Computed values

Within r2SCAN, substitutional Si on a Ti site at the C54 TiSi₂(001)/N-terminated wurtzite AlN(0001̄) coincidence interface (one antisite atom per 0.79 nm², matched at 4:9 surface cells, rotated by 0.1°, AlN strained by 2.5% and 1.9%, with a the shortest axis and c the longest) (remark: not checked against measurements; an idealized interface, with no sites tried inside the AlN; the fracture surfaces are metastable; may depend strongly on the coverage; the conductor would break within itself first) is found to have an E_seg,FS (antisite, bulk TiSi₂ substitutional site to TiSi₂ fracture surface, negative if bound) of -4.45 eV.